- elpasolite Cs2NaFeCl6, (110) surface, film thickness 10.9 Å: HSE mean distance to the nearest neighbour 2.660 Å, distance between the film's outermost nuclei 10.67 Å, shortest distance between two atoms 2.272 Å
- SrTlO2Br [P21/m], (010) surface, 8.7 Å film: HSE mean distance to the nearest neighbour 2.285 Å, distance between the film's outermost nuclei 7.244 Å, shortest distance between two atoms 1.970 Å
- MgRuGa [#107], (110) surface, film thickness 13.5 Å: r²SCAN mean distance to the nearest neighbour 2.575 Å, distance between the film's outermost nuclei 11.39 Å, shortest distance between two atoms 2.447 Å
- WAu [#221], (110) surface, film thickness 18.1 Å: r²SCAN mean distance to the nearest neighbour 2.749 Å, distance between the film's outermost nuclei 17.07 Å, shortest distance between two atoms 2.728 Å